First-principles data

## Zn8S5Te3 [Cm], Al substituting for Zn (site 6 of 8), 12.5% Al
HSE06 results
calculated largest E_g near the Fermi energy: 1.462 eV
calculated energy of the lowest unoccupied state relative to the highest occupied state: 0.000 eV

## Nb5W4Mo(110) slab [P4/mmm, #123], slab thickness = 4.5 Å
HSE06 results
remark: doubtful
DOS near E_F (about ±0.2 eV): 1.196 states/eV per atom

## Hf3Ge2 [P4/mbm], Mn substituting for Ge, 1 in 12
HSE06 results
remark: doubtful
net μ_spin per cell: 3.096 μ_B

## CoNi2, slab model of the (0001) surface, thickness ≈ 12 Å, indexed as {111} in the underlying cubic cell, Pt substituted for the outermost Ni
PBEsol results
calculated band gap E_g: 0.00 eV

## Sr2Pb4O4Br3Cl [P1, #1]
r2SCAN+rVV10 results
reciprocal of the direction-averaged inverse hole effective mass: 2.947 m_0
ΔH_mix relative to SrPb2O2Cl2 (C2/m) and SrPb2O2Br2 (C2/m): 0.828 meV per atom

## Ni2CuSb, slab model of the (110) surface, ca. 10 Å thick
PBEsol results
WF: 4.71 eV

## Pb3P2Se6 [P-3]
r2SCAN results
c33: 57.92 GPa
c44: 17.83 GPa
Poisson's ratio (Voigt–Reuss–Hill average): 0.351
isotropic aggregate V_P: 2.976 km s⁻¹
transverse acoustic velocity v_T in polycrystalline form: 1.426 km s⁻¹
Debye characteristic temperature from elastic data: 155.6 K

## Hf2Ge(101) slab [I4/mcm, #140], slab thickness = 10.2 Å
PBEsol results
surface formation energy: 2.19 J m-2

## Sr6Pt2Au [P-31m]
r2SCAN+rVV10 results
cell volume per atom: 38.2 Å^3/atom

## Sc2S2Se [Immm, #71], substitutional P on the Se site, sublattice concentration 1/7
PBEsol results
net μ_spin per cell: 1 μ_B
maximum local spin moment: 0.470 μ_B

## NbRh [Pmma, #51]
r2SCAN results
a-axis lattice constant: 13.68 angstrom
b-axis length: 2.842 angstrom
lattice parameter c: 4.831 angstrom

## La2Ni2GeAs [P-6m2, #187], substitutional Ce on the La site, sublattice concentration 1/8
rev-vdW-DF2 results
remark: doubtful: it includes the strain energy of another functional's geometry
substitution energy E_sub: 0.25 eV

## V2NbTa2C5 [I4/mmm, #139]
PBEsol results
cell volume per atom: 10.2 Å^3/atom

## fluorite-type RaF2
HSE06+BSE results
BSE refractive index at 589 nm: 1.606

## CrIrAl2(110) slab [Fm-3m, #225], slab thickness = 6.4 Å
HSE06 results
remark: doubtful
spin polarization around the Fermi energy: -13.05 %

## Zr3AlC2 MAX phase [P63/mmc, #194], substitutional Ge on the C site, 6.25% Ge-doped
LDA results
DOS near E_F (about ±0.4 eV): 0.322 states/eV per atom

## TiCrCo2 [P4/mmm], neutral Co-on-Ti antisite, 32-atom cell, from the pure elements
r2SCAN results
remark: doubtful
defect formation enthalpy ΔH_f: 1.38 eV

## LaRhGa4SiGe [P4mm]
r2SCAN results
crystal density: 6.923 g/cm3
avg. NN distance r_NN: 2.586 angstrom
a-axis lattice constant: 4.358 angstrom
lattice parameter c: 7.846 angstrom
average distance from Si to its 5 nearest neighbors: 2.525 angstrom
average distance from Ge to its 5 nearest neighbors: 2.590 angstrom

## BaSrPBr [R3m], (11-20) surface, 6.8 Å film
MS0 results
calculated band gap E_g: 1.07 eV

## Ba3MgAg3 [P-1, #2], neutral Ba vacancy (7-fold site), 28-atom cell, chemical potentials of the pure elements
SevenNet-0 (machine-learned potential) results
defect formation enthalpy ΔH_f: 1.33 eV

## B20 NiSi [P213]
r2SCAN+rVV10 results
DOS near E_F (about ±0.4 eV): 0.320 states/eV per atom

## RbNa2As [Pmmn, #59]
HSE06 results
remark: doubtful
reciprocal of the direction-averaged inverse hole effective mass: 1.067 m_0

## Mg6PtAg2(10-10) slab [P-3m1, #164], slab thickness = 12.2 Å
PBEsol results
remark: doubtful
DOS near E_F (about ±0.2 eV): 0.314 states/eV per atom

## FeAl2 [Fddd, #70], neutral Al vacancy, supercell of 48 atoms
r2SCAN results
remark: doubtful: the moment doesn't fit the electron count, so bands are partly filled on this k-mesh
net μ_spin per cell: 2.852 μ_B
maximum local spin moment: 2.219 μ_B

## Y2Zn2Al, slab model of the (100) surface, ≈10-Å-thick layer with the outermost Y substituted by Sc, indices in the ordered crystal's lattice basis
HSE06 results
WF: 3.24 eV

## NaO4I(001) slab [C2/c, #15], slab thickness = 8.8 Å
revTPSS results
remark: doubtful: it includes the strain energy of another functional's geometry
surface formation energy: 0.13 J m-2

## ZrRuAu2 [P4/mmm, #123], neutral Zr on the Ru site, supercell of 32 atoms
HSE06 results
remark: doubtful
DOS near E_F (about ±0.4 eV): 0.283 states/eV per atom

## CdZn2S2Se(11-20) slab [R3m, #160], slab thickness = 9.8 Å
PET-MAD-S 1.6 (machine-learned potential) results
surface formation energy: 0.31 J m-2

## Ti2Mo2C3 [R-3m, #166]
HSE12s results
DOS near E_F (about ±0.4 eV): 0.249 states/eV per atom

## CuBC4N4 [P-43m, #215], substitutional W on the Cu site, sublattice concentration 1/4
OFR2 results
net μ_spin per cell: 1 μ_B
maximum local spin moment: 0.264 μ_B

## rock salt ScS [Fm-3m, #225]
PBEsol results
DOS near E_F (about ±0.4 eV): 0.519 states/eV per atom
G_H: 57.95 GPa
Young's modulus (Voigt–Reuss–Hill average): 148.0 GPa
c11: 267.6 GPa
c12: 32.37 GPa
c44: 34.54 GPa

## In4Ga3PAs6 [P1, #1], neutral In on the Ga site (site 1 of 3), 28-atom cell, chemical potentials of the pure elements
SevenNet-0 (machine-learned potential) results
defect formation enthalpy ΔH_f: 0.26 eV